Computed values

Q: What does transition-state theory on optB88-vdW//r²SCAN+rVV10 (no better than guessing on published processes) give for the initial uptake of bis(acetylacetonato)dicarbonylruthenium after the inhibitor (dimethylamino)trimethylsilane (100 Pa; a layer with a one-molecule gap in each cell wherever it stays, which leaves SiOCH with none) on bare Ru(0001) versus methylated amorphous SiO2 (a model of SiOCH), with 2.8 Si-CH3 and 1.4 OH per nm² (precursor at 10 Pa) (remark: r2SCAN+rVV10 missed its lab check on sticking probabilities; first steps on ideal surfaces, not a film's selectivity; one patch of a glass that a learned potential made; the slab may have a lower form; this approach missed its lab check on selectivity; uptake on Ru(0001) may be too high)?
A: The log10 of the uptake rate ratio of Ru(0001) to SiOCH at 250 °C is 7.9 and the log10 of the uptake rate ratio of Ru(0001) to SiOCH at 350 °C is 7.4.